[PBEsol on r²SCAN+rVV10 geometries] a free-standing (010) film of 6 cation layers cut from non-polar orthorhombic (Pbcn) ZrO2, indexed on a 5.0 × 5.6 × 5.2 Å cell, with 1 H2O taken up on each face per 26 Å² cell (remark: not checked against measurements; the Pbcn crystal isn't quite a minimum; it may have no barrier to the lower form; sensitive to the arrangement of H; only metastable): absolute difference in E_vac between the top and bottom surfaces = 0.01 eV
[r²SCAN+rVV10] freestanding HfO₂ membrane with (010) faces and 6 cation layers, derived from the centrosymmetric Pbcn polymorph, indexed on a 4.9 × 5.7 × 5.2 Å cell, with 2 H2O taken up on each face per 25 Å² cell (remark: not checked against measurements; it may have no barrier to the lower form; sensitive to the arrangement of H; only metastable): absolute difference in E_vac between the top and bottom surfaces = 0.03 eV, ionization potential change ΔI compared with the bare slab (bulk valence band top to vacuum level, both faces averaged) = -1.09 eV
[r²SCAN+rVV10] free-standing 8-cation-layer (112̄0) slab of hexagonal P-3m1 La₂O₃, indexed on a 3.9 × 3.9 × 6.1 Å cell, with 2 HF taken up on each face per 41 Å² cell (remark: not checked against measurements; sensitive to the arrangement of H): absolute difference in E_vac between the top and bottom surfaces = 0.01 eV, ionization potential change ΔI compared with the bare slab (bulk valence band top to vacuum level, both faces averaged) = 0.80 eV
[LDA on r²SCAN+rVV10 geometries] a free-standing (001) film of 2 cation layers cut from monoclinic (P21/c) Hf0.5Zr0.5O2, Hf and Zr in alternate planes, with 2 H2O taken up on each face per 27 Å² cell (remark: not checked against measurements; sensitive to the arrangement of H): absolute difference in E_vac between the top and bottom surfaces = 0.11 eV
[r²SCAN+rVV10] freestanding rutile-type SnO₂ (P42/mnm) nanosheet with (110) faces and a thickness of 4 cation layers, 2×1 cell, with 4 HF taken up on each face per 43 Å² cell (remark: not checked against measurements; some molecules are loosely bound and turn easily; sensitive to the arrangement of H): absolute difference in E_vac between the top and bottom surfaces = 0.00 eV, ionization potential change ΔI compared with the bare slab (bulk valence band top to vacuum level, both faces averaged) = 0.57 eV
[PBEsol on r²SCAN+rVV10 geometries] freestanding rutile-type TiO₂ (P42/mnm) nanosheet with (001) faces and a thickness of 10 cation layers, 2×2 cell, with 4 HF taken up on each face per 84 Å² cell (remark: not checked against measurements; sensitive to the arrangement of H): absolute difference in E_vac between the top and bottom surfaces = 0.01 eV